{"compound": "Ga₂Pt₃La", "space_group": "P6/mmm", "method": "DFT (LDA)", "electronic density of states near the Fermi level (within about 0.4 eV) [states/eV per atom]": 0.410}
{"compound": "Co₂Ge", "space_group": "Pnma", "method": "MS2", "electronic density of states near the Fermi level (within about 0.4 eV) [states/eV per atom]": 0.609, "spin polarization near the Fermi level [%]": -13.81, "largest on-site spin moment [μB]": 1.075}
{"compound": "ZrSeTe", "space_group": "P3m1", "system": "neutral Se interstitial (Seᵢ), 27-atom simulation cell", "method": "rSCAN", "electronic density of states near the Fermi level (within about 0.4 eV) [states/eV per atom]": 0.324}
{"compound": "Nb₃TaAsP₃", "space_group": "Cm", "method": "optB88-vdW", "electronic density of states near the Fermi level (within about 0.4 eV) [states/eV per atom]": 0.254}
{"compound": "Pt2SSe2Te", "space_group": "P3m1", "system": "Cl substituting for Te, 11.1% Cl", "method": "rev-vdW-DF2", "remark": "doubtful", "electronic density of states near the Fermi level (within about 0.4 eV) [states/eV per atom]": 0.282}
{"compound": "Pd₃Pt₃GeSi₂", "space_group": "Amm2", "system": "Cd dopant on a Pd site (CdPd) (11-fold site), 16.7% Cd-doped", "method": "DFT-PBEsol", "electronic density of states near the Fermi level (within about 0.4 eV) [states/eV per atom]": 0.186}
{"compound": "rock salt InN", "space_group": "Fm-3m", "system": "neutral C in an interstitial position (Cᵢ), 32-atom simulation cell", "method": "DFT-PBE", "remark": "doubtful", "electronic density of states near the Fermi level (within about 0.4 eV) [states/eV per atom]": 0.130}
{"compound": "EuBaSi₄", "space_group": "P-3m1", "method": "DFT-PBE", "electronic density of states near the Fermi level (within about 0.4 eV) [states/eV per atom]": 0.733, "spin polarization near the Fermi level [%]": 51.73, "largest on-site spin moment [μB]": 6.662}
{"compound": "Nb₃CN₂", "space_group": "P-6m2", "method": "DFT-PBEsol", "electronic density of states near the Fermi level (within about 0.4 eV) [states/eV per atom]": 0.388}
{"compound": "BeNi3Al2", "space_group": "Cmmm", "method": "DFT-PBE", "electronic density of states near the Fermi level (within about 0.4 eV) [states/eV per atom]": 0.478}
{"compound": "Cu₆SeS₅", "space_group": "P3m1", "system": "neutral vacancy on the Cu sublattice (VCu) (site 1 of 6), 36-atom simulation cell", "method": "DFT-PBE", "electronic density of states near the Fermi level (within about 0.4 eV) [states/eV per atom]": 0.367}
{"compound": "hcp Mg", "method": "vdW-DF", "electronic density of states near the Fermi level (within about 0.4 eV) [states/eV per atom]": 0.381}
{"compound": "YMg₄Ba", "space_group": "P-6m2", "method": "PW91", "electronic density of states near the Fermi level (within about 0.4 eV) [states/eV per atom]": 0.932}
{"compound": "Zn₃Ni₂Si", "space_group": "Fd-3m", "system": "neutral N in an interstitial position (Nᵢ), 24-atom simulation cell", "method": "DFT-PBE", "electronic density of states near the Fermi level (within about 0.4 eV) [states/eV per atom]": 0.356}
{"compound": "ordered PbGe₂.₅Si₂.₅", "space_group": "P3m1", "system": "Ga dopant on a Pb site (GaPb) (site 2 of 2), 1-in-6 replacement", "method": "DFT-r2SCAN", "electronic density of states near the Fermi level (within about 0.4 eV) [states/eV per atom]": 0.078}
{"compound": "WNbTe₄", "space_group": "P-6m2", "method": "rev-vdW-DF2", "remark": "doubtful", "electronic density of states near the Fermi level (within about 0.4 eV) [states/eV per atom]": 0.469}
{"compound": "NbAg₂AsO₆", "space_group": "R32", "method": "DFT-PBEsol", "electronic density of states near the Fermi level (within about 0.4 eV) [states/eV per atom]": 0.128}
{"compound": "NiRuMo₆", "space_group": "Pm-3", "system": "Pt dopant on a Ni site (PtNi), 1-in-4 replacement", "method": "DFT (LDA)", "electronic density of states near the Fermi level (within about 0.4 eV) [states/eV per atom]": 1.092}
{"compound": "rock salt HfN", "system": "neutral C in an interstitial position (Cᵢ), 32-atom simulation cell", "method": "DFT-r2SCAN", "electronic density of states near the Fermi level (within about 0.4 eV) [states/eV per atom]": 0.251}
{"compound": "alpha-WC", "system": "Mo dopant on a W site (MoW), 12.5% Mo-doped", "method": "DFT-PBE", "electronic density of states near the Fermi level (within about 0.4 eV) [states/eV per atom]": 0.159}
{"compound": "Pt₃IrMo₄", "space_group": "Pmm2", "method": "DFT-PBE", "remark": "doubtful: the average over energy may be far from the value at the Fermi level itself, and can even change the other way", "electronic density of states near the Fermi level (within about 0.4 eV) [states/eV per atom]": 0.610}
{"compound": "bcc Ti", "method": "DFT-r2SCAN", "electronic density of states near the Fermi level (within about 0.4 eV) [states/eV per atom]": 2.169}
{"compound": "SnSi₂Ge₃", "space_group": "P3m1", "system": "neutral antisite Si on the Sn sublattice (SiSn), 24-atom simulation cell", "method": "DFT-PBEsol", "electronic density of states near the Fermi level (within about 0.4 eV) [states/eV per atom]": 0.077}
{"compound": "Pt₄ScCa", "space_group": "F-43m", "method": "r2SCAN+rVV10", "electronic density of states near the Fermi level (within about 0.4 eV) [states/eV per atom]": 0.643}
{"compound": "ZrHf₂CN₂", "space_group": "P3m1", "system": "Mo dopant on a Hf site (MoHf) (next to 3 C and 3 N), 1-in-8 replacement", "method": "r2SCAN+SOC", "electronic density of states near the Fermi level (within about 0.4 eV) [states/eV per atom]": 0.268}
{"compound": "Sn4S3Se2Te3", "space_group": "Pm", "system": "Br substituting for Se (site 1 of 2), 1 in 4", "method": "DFT-r2SCAN", "electronic density of states near the Fermi level (within about 0.4 eV) [states/eV per atom]": 0.220}
{"compound": "Mn₃Ge", "space_group": "Pm-3m", "system": "Si dopant on a Ge site (SiGe), 25% Si-doped", "method": "DFT-PBEsol", "electronic density of states near the Fermi level (within about 0.4 eV) [states/eV per atom]": 1.081, "spin polarization near the Fermi level [%]": 48.18, "net μ_spin per cell [μB]": 19.91, "largest on-site spin moment [μB]": 1.659}
{"compound": "Zr₂Hf₅N₇", "space_group": "R-3m", "system": "C dopant on a N site (CN) (site 4 of 4), 14.3% C-doped", "method": "vdW-DF-C09", "electronic density of states near the Fermi level (within about 0.4 eV) [states/eV per atom]": 0.283}
{"compound": "NiRuPt₂Si₄", "space_group": "Pm", "method": "DFT-r2SCAN", "electronic density of states near the Fermi level (within about 0.4 eV) [states/eV per atom]": 0.306}
{"compound": "TaZrCN", "space_group": "R3m", "system": "neutral H in an interstitial position (Hᵢ), 28-atom simulation cell", "method": "vdW-DF2", "electronic density of states near the Fermi level (within about 0.4 eV) [states/eV per atom]": 0.306}
{"compound": "AlIn₂P₃", "space_group": "P-3m1", "system": "neutral vacancy on the In sublattice (VIn), 24-atom simulation cell", "method": "DFT-PBEsol", "electronic density of states near the Fermi level (within about 0.4 eV) [states/eV per atom]": 0.521}
{"compound": "ordered W₀.₅Mo₀.₅N", "space_group": "P3m1", "system": "Sb dopant on a Mo site (SbMo), 25% Sb-doped", "method": "DFT-r2SCAN", "remark": "doubtful: the average over energy may be far from the value at the Fermi level itself, and can even change the other way", "electronic density of states near the Fermi level (within about 0.4 eV) [states/eV per atom]": 0.528}